Computed values

With DFT-PBE, we obtain for Cr2CN (R-3m, #166) (FM state) a volume of 8.7 Å³ per atom.

With PBE+D3(BJ), we obtain for InGa2AlS6 (R3, #146) a volume of 18.8 Å³ per atom.